Simulation summary

- Pt (111)/SiO2 (110) (rutile structure): r2SCAN+rVV10 interface spacing 2.01 Å
- Mo (110)/IrO2 (100) (rutile structure): r2SCAN+rVV10 interface spacing 1.38 Å